Relaxed structures from a DFT study of these cases:
- tricarbonyl(trimethylenemethane)ruthenium adsorbed on a full inhibitor layer of benzaldehyde (bound by benzaldehyde → benzaldehyde*; 2.2 per nm²) on bare TiN(100)
- the reaction [C7H6O]* + Ru(tmm)(CO)3 → [C7H6O]Ru(tmm)(CO)2* + CO (Ru(tmm)(CO)3 = tricarbonyl(trimethylenemethane)ruthenium) at a full inhibitor layer of benzaldehyde (bound by benzaldehyde → benzaldehyde*; 2.2 per nm²) on bare TiN(100)
- tricarbonyl(trimethylenemethane)ruthenium adsorbed on a full inhibitor layer of benzaldehyde (bound by benzaldehyde → benzaldehyde*; 2.2 per nm²), less one molecule per cell, on bare TiN(100)
- the reaction Ru(tmm)(CO)3 → Ru(tmm)(CO)2* + CO* (Ru(tmm)(CO)3 = tricarbonyl(trimethylenemethane)ruthenium) at a full inhibitor layer of benzaldehyde (bound by benzaldehyde → benzaldehyde*; 2.2 per nm²), less one molecule per cell, on bare TiN(100)
- the reaction [C7H6O]* + Ru(tmm)(CO)3 → [C7H6O]Ru(tmm)(CO)2* + CO (Ru(tmm)(CO)3 = tricarbonyl(trimethylenemethane)ruthenium) at a full inhibitor layer of benzaldehyde (bound by benzaldehyde → benzaldehyde*; 2.2 per nm²), less one molecule per cell, on bare TiN(100)

They can include metastable forms and reference structures, such as a clean host or a free molecule. Learned potentials proposed many of the starting structures, and made any amorphous part.

A slab (C35H30N80O7RuTi80, net moment 1.5 μB), relaxed in r2SCAN+rVV10 with the first 80 atoms held:
233
Lattice="13.3585 0 0 0 13.3585 0 0 0 27.5" pbc="T T F"
N 0 0 6
N 6.679 0 6
Ti 4.676 0.668 6
Ti 11.355 0.668 6
N 2.672 1.336 6
N 9.351 1.336 6
Ti 0.668 2.004 6
Ti 7.347 2.004 6
N 5.343 2.672 6
N 12.023 2.672 6
Ti 3.34 3.34 6
Ti 10.019 3.34 6
N 1.336 4.008 6
N 8.015 4.008 6
Ti 6.011 4.676 6
Ti 12.691 4.676 6
N 4.008 5.343 6
N 10.687 5.343 6
Ti 2.004 6.011 6
Ti 8.683 6.011 6
N 0 6.679 6
N 6.679 6.679 6
Ti 4.676 7.347 6
Ti 11.355 7.347 6
N 2.672 8.015 6
N 9.351 8.015 6
Ti 0.668 8.683 6
Ti 7.347 8.683 6
N 5.343 9.351 6
N 12.023 9.351 6
Ti 3.34 10.019 6
Ti 10.019 10.019 6
N 1.336 10.687 6
N 8.015 10.687 6
Ti 6.011 11.355 6
Ti 12.691 11.355 6
N 4.008 12.023 6
N 10.687 12.023 6
Ti 2.004 12.691 6
Ti 8.683 12.691 6
Ti 0 0 8.112
Ti 6.679 0 8.112
N 4.676 0.668 8.112
N 11.355 0.668 8.112
Ti 2.672 1.336 8.112
Ti 9.351 1.336 8.112
N 0.668 2.004 8.112
N 7.347 2.004 8.112
Ti 5.343 2.672 8.112
Ti 12.023 2.672 8.112
N 3.34 3.34 8.112
N 10.019 3.34 8.112
Ti 1.336 4.008 8.112
Ti 8.015 4.008 8.112
N 6.011 4.676 8.112
N 12.691 4.676 8.112
Ti 4.008 5.343 8.112
Ti 10.687 5.343 8.112
N 2.004 6.011 8.112
N 8.683 6.011 8.112
Ti 0 6.679 8.112
Ti 6.679 6.679 8.112
N 4.676 7.347 8.112
N 11.355 7.347 8.112
Ti 2.672 8.015 8.112
Ti 9.351 8.015 8.112
N 0.668 8.683 8.112
N 7.347 8.683 8.112
Ti 5.343 9.351 8.112
Ti 12.023 9.351 8.112
N 3.34 10.019 8.112
N 10.019 10.019 8.112
Ti 1.336 10.687 8.112
Ti 8.015 10.687 8.112
N 6.011 11.355 8.112
N 12.691 11.355 8.112
Ti 4.008 12.023 8.112
Ti 10.687 12.023 8.112
N 2.004 12.691 8.112
N 8.683 12.691 8.112
Ti 4.667 0.645 10.242
Ti 11.347 0.65 10.245
N 2.679 1.338 10.244
N 9.359 1.337 10.242
Ti 0.682 2.007 10.205
Ti 7.363 2.002 10.205
N 5.341 2.663 10.242
N 12.02 2.666 10.242
Ti 3.331 3.351 10.22
Ti 10.011 3.352 10.22
Ti 5.996 4.681 10.232
Ti 12.676 4.684 10.232
Ti 2.017 5.983 10.212
Ti 8.698 5.995 10.218
N 6.677 6.677 10.242
N 13.354 6.677 10.243
Ti 4.661 7.33 10.225
Ti 11.328 7.333 10.231
N 2.665 8.017 10.235
N 9.343 8.019 10.244
Ti 0.653 8.682 10.227
Ti 7.342 8.682 10.239
N 5.345 9.347 10.236
N 12.021 9.347 10.241
Ti 3.366 10.044 10.213
Ti 10.044 10.032 10.236
N 1.334 10.688 10.236
N 8.015 10.687 10.245
Ti 5.992 11.366 10.239
Ti 12.671 11.37 10.227
Ti 2.023 12.691 10.236
Ti 8.706 12.687 10.237
N 0.007 0.002 10.255
N 1.328 4.009 10.254
N 8.007 4.01 10.253
N 4.007 5.339 10.274
N 10.685 5.34 10.276
N 4.01 12.026 10.276
N 10.69 12.022 10.279
N 6.688 13.357 10.255
Ti 5.36 2.675 12.239
Ti 12.039 2.676 12.243
Ti 6.651 6.68 12.224
Ti 13.33 6.684 12.229
Ti 2.667 8.005 12.211
Ti 1.35 10.686 12.214
Ti 8.025 10.682 12.229
Ti 0.011 0.027 12.301
Ti 6.69 0.017 12.294
Ti 2.667 1.336 12.3
Ti 9.351 1.336 12.297
N 0.666 2.003 12.258
N 7.348 2 12.258
N 3.348 3.318 12.255
N 10.028 3.323 12.255
N 8.66 6.046 12.265
N 1.985 6.051 12.279
Ti 9.352 8.006 12.275
Ti 12.022 9.346 12.263
Ti 5.332 9.36 12.264
N 3.324 10.004 12.321
N 10.012 10.005 12.35
N 12.72 11.353 12.331
N 2.001 12.678 12.332
N 8.693 12.675 12.333
N 4.687 0.679 12.373
N 11.363 0.683 12.375
Ti 1.32 3.988 12.353
Ti 7.997 3.985 12.351
N 5.999 4.68 12.391
N 12.678 4.683 12.388
N 4.654 7.33 12.362
N 11.346 7.336 12.368
N 0.674 8.681 12.367
N 7.336 8.679 12.376
N 6.041 11.352 12.363
Ti 3.989 5.312 12.524
Ti 10.67 5.317 12.522
Ti 4.022 12.024 12.499
Ti 10.715 12.023 12.49
H 12.741 10.14 14.319
O 3.502 4.981 14.387
O 10.148 5.024 14.372
O 4.036 11.929 14.408
O 10.767 11.903 14.425
C 2.217 4.633 14.598
C 8.866 4.677 14.586
O 5.132 9.245 14.551
O 9.25 7.984 14.66
C 2.458 2.115 14.797
C 9.219 2.207 14.799
H 10.288 2.359 14.822
C 1.697 3.348 14.822
C 8.38 3.384 14.823
H 1.543 5.463 14.834
H 8.181 5.502 14.796
H 0.312 7.895 14.816
H 9.358 0.09 14.909
C 1.829 0.884 14.901
C 8.684 0.938 14.885
H 3.538 2.182 14.855
C 7.289 0.73 14.964
C 0.428 0.762 14.972
H 2.434 13.348 14.954
C 6.978 3.145 15.084
C 0.282 3.195 15.09
C 12.311 9.518 15.103
H 6.912 13.086 15.136
C 6.473 1.865 15.162
C 13.05 1.956 15.165
H 6.315 3.992 15.234
H 13.329 13.156 15.178
H 13.043 4.086 15.259
H 5.423 1.727 15.402
H 12.002 1.883 15.434
C 12.863 8.288 15.429
C 5.854 8.958 15.404
H 2.377 10.225 15.426
C 8.486 8.167 15.502
C 10.621 11.285 15.556
C 4.359 12.059 15.65
C 11.295 10.095 15.911
H 5.136 12.778 15.916
H 9.924 11.724 16.276
C 2.669 10.427 16.453
H 5.409 6.14 16.59
C 12.436 7.586 16.553
Ru 7.07 8.462 16.749
C 3.706 11.358 16.698
H 7.164 5.605 16.76
H 12.858 6.618 16.79
C 6.397 6.332 16.995
C 10.945 9.408 17.101
H 1.234 9.091 17.304
C 7.485 10.258 17.287
C 11.491 8.179 17.402
C 2.038 9.789 17.505
O 7.676 11.329 17.641
H 10.215 9.855 17.768
H 4.562 7.995 18.02
C 4.082 11.603 18.039
C 6.527 7.075 18.21
H 4.873 12.32 18.239
H 8.66 6.702 18.333
H 11.189 7.666 18.308
C 5.572 8.121 18.391
C 7.872 7.407 18.566
C 2.42 10.045 18.823
C 3.448 10.956 19.08
H 5.69 8.809 19.218
H 8.044 8.062 19.411
H 1.917 9.543 19.641
H 3.743 11.164 20.102

A slab (C35H30N80O7RuTi80, net moment 1.4 μB), relaxed in r2SCAN+rVV10 with the first 80 atoms held:
233
Lattice="13.3585 0 0 0 13.3585 0 0 0 27.5" pbc="T T F"
N 0 0 6
N 6.679 0 6
Ti 4.676 0.668 6
Ti 11.355 0.668 6
N 2.672 1.336 6
N 9.351 1.336 6
Ti 0.668 2.004 6
Ti 7.347 2.004 6
N 5.343 2.672 6
N 12.023 2.672 6
Ti 3.34 3.34 6
Ti 10.019 3.34 6
N 1.336 4.008 6
N 8.015 4.008 6
Ti 6.011 4.676 6
Ti 12.691 4.676 6
N 4.008 5.343 6
N 10.687 5.343 6
Ti 2.004 6.011 6
Ti 8.683 6.011 6
N 0 6.679 6
N 6.679 6.679 6
Ti 4.676 7.347 6
Ti 11.355 7.347 6
N 2.672 8.015 6
N 9.351 8.015 6
Ti 0.668 8.683 6
Ti 7.347 8.683 6
N 5.343 9.351 6
N 12.023 9.351 6
Ti 3.34 10.019 6
Ti 10.019 10.019 6
N 1.336 10.687 6
N 8.015 10.687 6
Ti 6.011 11.355 6
Ti 12.691 11.355 6
N 4.008 12.023 6
N 10.687 12.023 6
Ti 2.004 12.691 6
Ti 8.683 12.691 6
Ti 0 0 8.112
Ti 6.679 0 8.112
N 4.676 0.668 8.112
N 11.355 0.668 8.112
Ti 2.672 1.336 8.112
Ti 9.351 1.336 8.112
N 0.668 2.004 8.112
N 7.347 2.004 8.112
Ti 5.343 2.672 8.112
Ti 12.023 2.672 8.112
N 3.34 3.34 8.112
N 10.019 3.34 8.112
Ti 1.336 4.008 8.112
Ti 8.015 4.008 8.112
N 6.011 4.676 8.112
N 12.691 4.676 8.112
Ti 4.008 5.343 8.112
Ti 10.687 5.343 8.112
N 2.004 6.011 8.112
N 8.683 6.011 8.112
Ti 0 6.679 8.112
Ti 6.679 6.679 8.112
N 4.676 7.347 8.112
N 11.355 7.347 8.112
Ti 2.672 8.015 8.112
Ti 9.351 8.015 8.112
N 0.668 8.683 8.112
N 7.347 8.683 8.112
Ti 5.343 9.351 8.112
Ti 12.023 9.351 8.112
N 3.34 10.019 8.112
N 10.019 10.019 8.112
Ti 1.336 10.687 8.112
Ti 8.015 10.687 8.112
N 6.011 11.355 8.112
N 12.691 11.355 8.112
Ti 4.008 12.023 8.112
Ti 10.687 12.023 8.112
N 2.004 12.691 8.112
N 8.683 12.691 8.112
Ti 4.664 0.646 10.242
Ti 11.345 0.65 10.242
N 2.679 1.339 10.241
N 9.358 1.338 10.238
Ti 0.683 2.005 10.204
Ti 7.362 2 10.204
N 5.342 2.671 10.244
N 12.019 2.666 10.24
Ti 3.329 3.351 10.219
Ti 10.009 3.357 10.219
Ti 6.009 4.705 10.235
Ti 12.68 4.684 10.23
Ti 2.017 5.996 10.225
Ti 8.685 6.001 10.237
N 13.351 6.677 10.245
Ti 4.662 7.328 10.223
Ti 11.322 7.334 10.231
N 2.667 8.018 10.246
Ti 0.66 8.675 10.233
Ti 7.343 8.657 10.235
N 5.344 9.349 10.242
N 12.018 9.345 10.25
Ti 3.355 10.039 10.218
N 1.331 10.688 10.232
N 8.012 10.687 10.246
Ti 6.001 11.371 10.234
Ti 12.668 11.363 10.227
Ti 2.023 12.693 10.23
Ti 8.706 12.684 10.236
N 0.004 0 10.254
N 6.686 0 10.25
N 1.328 4.011 10.256
N 8.006 4.01 10.258
N 4.005 5.336 10.272
N 10.686 5.34 10.273
N 6.679 6.678 10.261
N 9.344 8.016 10.268
Ti 10.025 10.024 10.253
N 4.01 12.024 10.271
N 10.688 12.017 10.278
N 7.347 2.001 12.249
Ti 5.359 2.672 12.239
Ti 12.038 2.669 12.24
N 3.345 3.315 12.25
N 10.029 3.312 12.244
N 8.687 6.005 12.234
Ti 13.33 6.689 12.235
N 7.312 8.742 12.248
Ti 1.35 10.685 12.209
Ti 0.011 0.025 12.293
Ti 6.681 0.024 12.291
Ti 2.666 1.337 12.297
Ti 9.35 1.331 12.294
N 0.665 2.002 12.258
N 1.98 6.05 12.279
N 4.648 7.319 12.291
Ti 2.666 8.014 12.28
Ti 12.022 9.344 12.286
Ti 5.331 9.37 12.257
N 3.332 10.011 12.313
Ti 8.024 10.702 12.28
N 6.016 11.364 12.329
N 12.719 11.355 12.328
N 2 12.677 12.327
N 8.694 12.685 12.32
N 4.685 0.684 12.374
N 11.364 0.68 12.378
Ti 1.312 3.984 12.36
Ti 7.994 3.986 12.369
N 5.998 4.679 12.411
N 12.675 4.68 12.384
Ti 6.643 6.702 12.419
N 11.333 7.33 12.382
Ti 9.365 7.988 12.382
N 0.673 8.687 12.355
N 10.009 10 12.36
Ti 3.988 5.306 12.502
Ti 4.019 12.02 12.497
Ti 10.72 12.024 12.482
Ti 10.673 5.3 12.554
C 7.494 7.528 14.246
O 10.201 4.931 14.384
O 3.508 4.985 14.366
O 8.708 7.776 14.375
H 12.843 10.206 14.381
O 4.007 11.903 14.414
O 10.747 11.857 14.42
C 8.915 4.588 14.602
C 2.226 4.661 14.591
O 3.176 8.174 14.587
O 7.634 10.763 14.644
C 9.197 2.087 14.774
C 2.465 2.153 14.791
H 3.544 2.227 14.836
H 10.272 2.183 14.824
C 8.408 3.298 14.809
C 1.7 3.381 14.818
H 1.559 5.501 14.811
H 0.534 7.999 14.81
C 4.321 8.325 14.819
H 2.453 0.029 14.943
C 7.201 0.693 14.918
C 8.603 0.841 14.857
C 1.843 0.92 14.897
H 8.253 5.413 14.86
H 9.236 13.321 14.889
C 0.443 0.794 14.984
C 12.334 9.459 14.986
C 6.433 1.861 15.126
C 6.995 3.115 15.062
C 0.286 3.226 15.08
C 6.908 9.938 15.056
H 6.781 13.066 15.077
C 13.06 1.983 15.168
H 6.372 3.989 15.217
H 13.04 4.114 15.24
H 13.35 13.186 15.192
C 12.945 8.241 15.281
H 5.38 1.761 15.37
H 12.013 1.911 15.439
H 1.841 10.764 15.353
C 10.499 11.082 15.426
Ru 6.037 8.368 15.572
C 11.161 9.859 15.679
C 4.271 11.936 15.669
H 5.247 12.311 15.987
H 9.699 11.387 16.105
C 12.391 7.376 16.216
H 6.248 5.636 16.411
H 12.866 6.427 16.434
C 2.103 10.955 16.39
H 4.501 6.167 16.61
C 5.55 6.432 16.635
C 10.646 8.982 16.661
C 3.351 11.545 16.681
C 11.235 7.763 16.908
H 8.099 7.085 17.042
H 9.756 9.278 17.201
H 0.286 10.147 17.177
C 7.375 7.853 17.284
C 1.24 10.604 17.411
C 6.002 7.497 17.472
H 10.804 7.097 17.647
C 5.116 8.6 17.646
H 4.045 8.434 17.667
H 7.751 8.72 17.814
C 3.692 11.764 18.032
H 5.472 9.484 18.157
H 4.647 12.224 18.264
C 1.592 10.828 18.742
C 2.824 11.411 19.046
H 0.911 10.551 19.536
H 3.099 11.59 20.078

A slab (C35H30N80O7RuTi80, net moment 0.2 μB), relaxed in r2SCAN+rVV10 with the first 80 atoms held:
233
Lattice="13.3585 0 0 0 13.3585 0 0 0 27.5" pbc="T T F"
N 0 0 6
N 6.679 0 6
Ti 4.676 0.668 6
Ti 11.355 0.668 6
N 2.672 1.336 6
N 9.351 1.336 6
Ti 0.668 2.004 6
Ti 7.347 2.004 6
N 5.343 2.672 6
N 12.023 2.672 6
Ti 3.34 3.34 6
Ti 10.019 3.34 6
N 1.336 4.008 6
N 8.015 4.008 6
Ti 6.011 4.676 6
Ti 12.691 4.676 6
N 4.008 5.343 6
N 10.687 5.343 6
Ti 2.004 6.011 6
Ti 8.683 6.011 6
N 0 6.679 6
N 6.679 6.679 6
Ti 4.676 7.347 6
Ti 11.355 7.347 6
N 2.672 8.015 6
N 9.351 8.015 6
Ti 0.668 8.683 6
Ti 7.347 8.683 6
N 5.343 9.351 6
N 12.023 9.351 6
Ti 3.34 10.019 6
Ti 10.019 10.019 6
N 1.336 10.687 6
N 8.015 10.687 6
Ti 6.011 11.355 6
Ti 12.691 11.355 6
N 4.008 12.023 6
N 10.687 12.023 6
Ti 2.004 12.691 6
Ti 8.683 12.691 6
Ti 0 0 8.112
Ti 6.679 0 8.112
N 4.676 0.668 8.112
N 11.355 0.668 8.112
Ti 2.672 1.336 8.112
Ti 9.351 1.336 8.112
N 0.668 2.004 8.112
N 7.347 2.004 8.112
Ti 5.343 2.672 8.112
Ti 12.023 2.672 8.112
N 3.34 3.34 8.112
N 10.019 3.34 8.112
Ti 1.336 4.008 8.112
Ti 8.015 4.008 8.112
N 6.011 4.676 8.112
N 12.691 4.676 8.112
Ti 4.008 5.343 8.112
Ti 10.687 5.343 8.112
N 2.004 6.011 8.112
N 8.683 6.011 8.112
Ti 0 6.679 8.112
Ti 6.679 6.679 8.112
N 4.676 7.347 8.112
N 11.355 7.347 8.112
Ti 2.672 8.015 8.112
Ti 9.351 8.015 8.112
N 0.668 8.683 8.112
N 7.347 8.683 8.112
Ti 5.343 9.351 8.112
Ti 12.023 9.351 8.112
N 3.34 10.019 8.112
N 10.019 10.019 8.112
Ti 1.336 10.687 8.112
Ti 8.015 10.687 8.112
N 6.011 11.355 8.112
N 12.691 11.355 8.112
Ti 4.008 12.023 8.112
Ti 10.687 12.023 8.112
N 2.004 12.691 8.112
N 8.683 12.691 8.112
N 6.687 0.001 10.249
Ti 4.664 0.645 10.242
Ti 11.345 0.649 10.244
N 2.679 1.34 10.241
N 9.358 1.338 10.239
Ti 0.682 2.006 10.204
Ti 7.361 2 10.204
N 5.342 2.67 10.244
N 12.019 2.666 10.24
Ti 3.329 3.352 10.218
Ti 10.01 3.357 10.218
Ti 6.009 4.704 10.234
Ti 12.68 4.684 10.231
Ti 2.016 5.996 10.224
Ti 8.685 6.002 10.237
N 13.351 6.677 10.245
Ti 4.662 7.327 10.222
Ti 11.321 7.334 10.232
N 2.667 8.017 10.245
Ti 0.66 8.675 10.232
Ti 7.343 8.657 10.235
N 5.344 9.349 10.242
Ti 3.354 10.039 10.217
N 1.331 10.688 10.232
N 8.013 10.687 10.247
Ti 6.002 11.371 10.233
Ti 12.668 11.363 10.228
Ti 2.023 12.694 10.23
Ti 8.706 12.684 10.237
N 0.004 0 10.254
N 1.328 4.011 10.255
N 8.006 4.01 10.257
N 4.005 5.335 10.271
N 10.686 5.34 10.273
N 6.679 6.678 10.26
N 9.344 8.016 10.269
N 12.018 9.344 10.252
Ti 10.025 10.024 10.254
N 4.01 12.024 10.271
N 10.688 12.017 10.279
N 7.347 2.001 12.249
Ti 5.359 2.673 12.239
Ti 12.038 2.67 12.239
N 10.03 3.313 12.247
N 8.686 6.003 12.236
Ti 13.328 6.689 12.237
N 7.31 8.742 12.246
Ti 1.351 10.685 12.208
Ti 0.01 0.025 12.293
Ti 6.68 0.025 12.289
Ti 2.668 1.338 12.296
Ti 9.35 1.33 12.295
N 0.665 2.001 12.258
N 3.345 3.316 12.251
N 1.98 6.05 12.28
N 4.649 7.319 12.29
Ti 2.666 8.011 12.277
Ti 12.025 9.345 12.29
Ti 5.33 9.371 12.255
N 3.332 10.012 12.313
Ti 8.022 10.702 12.281
N 6.016 11.364 12.326
N 12.72 11.355 12.327
N 2.001 12.678 12.328
N 8.694 12.685 12.32
N 4.685 0.684 12.374
N 11.364 0.68 12.378
Ti 1.314 3.985 12.363
Ti 7.996 3.988 12.363
N 5.998 4.677 12.411
N 12.676 4.68 12.385
Ti 6.639 6.699 12.416
N 11.333 7.33 12.385
Ti 9.368 7.988 12.383
N 0.675 8.687 12.35
N 10.01 10.001 12.361
Ti 3.987 5.303 12.507
Ti 4.018 12.02 12.5
Ti 10.72 12.023 12.481
Ti 10.671 5.297 12.559
C 7.48 7.529 14.247
O 10.191 4.931 14.387
O 3.503 4.989 14.366
O 8.694 7.779 14.372
H 12.874 10.24 14.41
O 10.746 11.849 14.423
O 4.012 11.906 14.414
C 8.905 4.586 14.605
C 2.218 4.664 14.586
O 3.171 8.169 14.585
O 7.622 10.753 14.642
C 9.197 2.09 14.779
C 2.467 2.159 14.794
H 3.545 2.24 14.84
H 10.272 2.192 14.828
C 8.401 3.297 14.814
C 1.696 3.383 14.818
H 8.237 5.412 14.844
H 1.553 5.504 14.81
H 0.592 8.039 14.815
C 4.316 8.309 14.821
H 2.464 0.036 14.947
C 7.208 0.687 14.922
C 8.609 0.841 14.861
C 1.851 0.923 14.9
H 9.247 13.324 14.892
C 0.451 0.793 14.984
C 12.36 9.467 14.976
C 6.433 1.85 15.13
C 6.988 3.108 15.067
C 0.283 3.223 15.079
C 6.891 9.932 15.057
H 6.793 13.058 15.078
C 13.063 1.977 15.167
H 6.361 3.978 15.221
H 13.033 4.109 15.238
H 0.003 13.183 15.19
C 12.985 8.252 15.26
H 5.381 1.744 15.371
H 12.016 1.9 15.436
H 1.842 10.784 15.352
C 10.487 11.049 15.406
Ru 6.029 8.361 15.58
C 11.159 9.827 15.642
C 4.28 11.934 15.669
H 5.257 12.308 15.985
C 12.413 7.35 16.146
H 9.667 11.325 16.073
H 6.299 5.637 16.42
H 12.899 6.405 16.357
C 2.11 10.959 16.39
H 4.536 6.122 16.598
C 5.578 6.414 16.637
C 10.624 8.911 16.577
C 3.363 11.539 16.682
C 11.226 7.695 16.808
H 8.104 7.125 17.07
H 9.706 9.173 17.087
H 0.294 10.148 17.177
C 7.361 7.878 17.304
C 1.251 10.598 17.412
H 10.777 6.996 17.504
C 5.995 7.489 17.48
C 5.081 8.569 17.648
H 4.015 8.379 17.657
H 7.709 8.751 17.842
C 3.712 11.739 18.034
H 5.411 9.461 18.164
H 4.673 12.188 18.267
C 1.611 10.806 18.744
C 2.847 11.377 19.048
H 0.932 10.52 19.538
H 3.129 11.54 20.081

A slab (C35H30N80O7RuTi80, net moment 1.1 μB), relaxed in r2SCAN+rVV10 with the first 80 atoms held:
233
Lattice="13.3585 0 0 0 13.3585 0 0 0 27.5" pbc="T T F"
N 0 0 6
N 6.679 0 6
Ti 4.676 0.668 6
Ti 11.355 0.668 6
N 2.672 1.336 6
N 9.351 1.336 6
Ti 0.668 2.004 6
Ti 7.347 2.004 6
N 5.343 2.672 6
N 12.023 2.672 6
Ti 3.34 3.34 6
Ti 10.019 3.34 6
N 1.336 4.008 6
N 8.015 4.008 6
Ti 6.011 4.676 6
Ti 12.691 4.676 6
N 4.008 5.343 6
N 10.687 5.343 6
Ti 2.004 6.011 6
Ti 8.683 6.011 6
N 0 6.679 6
N 6.679 6.679 6
Ti 4.676 7.347 6
Ti 11.355 7.347 6
N 2.672 8.015 6
N 9.351 8.015 6
Ti 0.668 8.683 6
Ti 7.347 8.683 6
N 5.343 9.351 6
N 12.023 9.351 6
Ti 3.34 10.019 6
Ti 10.019 10.019 6
N 1.336 10.687 6
N 8.015 10.687 6
Ti 6.011 11.355 6
Ti 12.691 11.355 6
N 4.008 12.023 6
N 10.687 12.023 6
Ti 2.004 12.691 6
Ti 8.683 12.691 6
Ti 0 0 8.112
Ti 6.679 0 8.112
N 4.676 0.668 8.112
N 11.355 0.668 8.112
Ti 2.672 1.336 8.112
Ti 9.351 1.336 8.112
N 0.668 2.004 8.112
N 7.347 2.004 8.112
Ti 5.343 2.672 8.112
Ti 12.023 2.672 8.112
N 3.34 3.34 8.112
N 10.019 3.34 8.112
Ti 1.336 4.008 8.112
Ti 8.015 4.008 8.112
N 6.011 4.676 8.112
N 12.691 4.676 8.112
Ti 4.008 5.343 8.112
Ti 10.687 5.343 8.112
N 2.004 6.011 8.112
N 8.683 6.011 8.112
Ti 0 6.679 8.112
Ti 6.679 6.679 8.112
N 4.676 7.347 8.112
N 11.355 7.347 8.112
Ti 2.672 8.015 8.112
Ti 9.351 8.015 8.112
N 0.668 8.683 8.112
N 7.347 8.683 8.112
Ti 5.343 9.351 8.112
Ti 12.023 9.351 8.112
N 3.34 10.019 8.112
N 10.019 10.019 8.112
Ti 1.336 10.687 8.112
Ti 8.015 10.687 8.112
N 6.011 11.355 8.112
N 12.691 11.355 8.112
Ti 4.008 12.023 8.112
Ti 10.687 12.023 8.112
N 2.004 12.691 8.112
N 8.683 12.691 8.112
N 0.007 0 10.248
N 6.684 0 10.24
Ti 11.363 0.649 10.234
Ti 4.668 0.659 10.235
N 2.674 1.339 10.242
N 9.353 1.341 10.243
Ti 0.672 2.007 10.199
Ti 7.332 2.002 10.237
N 5.341 2.671 10.237
N 12.022 2.667 10.243
Ti 3.347 3.34 10.226
Ti 10.033 3.361 10.224
N 1.334 4.012 10.237
N 8.009 4.004 10.244
Ti 12.68 4.679 10.223
Ti 2.019 6.004 10.229
Ti 8.687 6 10.231
N 0.001 6.68 10.243
Ti 4.664 7.327 10.249
Ti 11.34 7.331 10.231
N 2.671 8.019 10.241
N 9.349 8.018 10.249
Ti 0.665 8.687 10.227
Ti 7.345 8.666 10.234
N 5.347 9.347 10.241
N 12.024 9.349 10.249
Ti 3.353 10.032 10.21
Ti 10.043 10.037 10.224
N 1.332 10.692 10.235
N 8.014 10.681 10.245
Ti 5.993 11.374 10.224
Ti 12.673 11.371 10.227
Ti 2.017 12.695 10.234
Ti 8.7 12.679 10.213
Ti 5.991 4.692 10.258
N 4.002 5.339 10.288
N 10.685 5.342 10.264
N 6.677 6.676 10.255
N 4.007 12.025 10.267
N 10.689 12.025 10.263
Ti 9.344 1.331 12.229
N 0.665 1.998 12.233
Ti 8.026 4.004 12.243
Ti 13.348 6.691 12.232
Ti 9.35 8.004 12.246
Ti 5.356 9.365 12.228
Ti 1.341 10.688 12.215
Ti 8.03 10.678 12.236
Ti 0.007 0.025 12.319
N 4.677 0.674 12.347
Ti 2.662 1.341 12.296
Ti 5.369 2.681 12.274
Ti 12.036 2.675 12.267
N 3.338 3.315 12.273
N 10.012 3.312 12.322
Ti 1.313 3.994 12.313
N 12.696 4.689 12.349
N 1.985 6.044 12.312
N 8.68 6.015 12.337
Ti 6.655 6.683 12.305
Ti 2.672 8.03 12.271
Ti 12.023 9.348 12.287
N 3.34 10.019 12.298
N 10.017 10.007 12.308
N 6.031 11.342 12.336
N 12.713 11.362 12.34
N 2.006 12.677 12.337
N 8.676 12.691 12.327
Ti 6.684 13.342 12.257
N 11.348 0.675 12.356
N 7.362 1.999 12.373
N 6.008 4.675 12.39
Ti 3.951 5.296 12.433
Ti 10.704 5.333 12.446
N 4.665 7.355 12.38
N 11.351 7.353 12.362
N 0.665 8.694 12.356
N 7.351 8.691 12.378
Ti 10.698 12.055 12.446
Ti 3.996 12.031 12.465
H 5.889 0.289 14.442
O 10.538 5.037 14.402
O 4.099 11.892 14.387
O 10.605 11.914 14.386
O 3.351 4.779 14.506
O 5.503 2.759 14.567
C 2.032 4.446 14.597
H 8.498 5.11 14.611
O 2.653 8.47 14.632
O 6.664 6.74 14.687
H 12.53 10.356 14.665
C 0.15 0.61 14.838
C 2.226 1.918 14.816
C 1.494 3.169 14.787
H 1.35 5.28 14.783
C 1.556 0.702 14.888
C 0.054 3.051 14.936
C 12.781 1.833 14.962
H 3.296 1.937 14.967
H 12.835 3.965 15.033
C 9.448 4.761 15.035
C 11.94 9.518 15.026
C 9.947 10.963 14.99
H 2.148 13.158 14.992
H 11.708 1.792 15.133
H 13.008 13.029 15.053
H 8.019 1.345 15.212
C 5.67 6.451 15.235
C 3.219 7.604 15.18
H 0.251 8.186 15.199
H 8.888 11.121 15.213
C 6.518 13.17 15.193
C 10.566 9.74 15.322
C 4.819 11.384 15.344
C 12.55 8.318 15.391
C 7.666 0.425 15.671
C 5.494 2.69 15.702
H 4.44 10.49 15.846
C 6.02 11.984 15.794
C 9.836 8.693 15.935
Ru 4.016 6.192 16.038
C 11.823 7.317 16.021
H 8.782 8.844 16.151
C 9.4 4.131 16.311
H 12.3 6.388 16.308
C 10.46 7.516 16.29
H 7.252 4.301 16.437
H 11.527 3.871 16.557
H 9.895 6.737 16.786
C 8.349 13.253 16.762
C 8.146 3.939 16.935
C 6.734 11.457 16.897
C 10.556 3.709 17.003
H 9.239 0.384 17.136
H 1.757 5.033 17.338
H 6.366 10.556 17.377
C 7.866 12.088 17.372
C 2.32 5.944 17.512
H 3.836 3.752 17.554
C 4.369 4.681 17.715
H 1.743 6.846 17.681
H 5.4 4.6 18.034
C 4.388 7.07 18.009
C 3.632 5.847 18.06
C 10.451 3.094 18.237
C 8.051 3.313 18.162
H 3.872 8.006 18.186
H 8.395 11.671 18.221
H 5.428 7.043 18.311
H 7.078 3.145 18.609
H 11.35 2.771 18.75
C 9.203 2.88 18.823
H 9.127 2.386 19.783
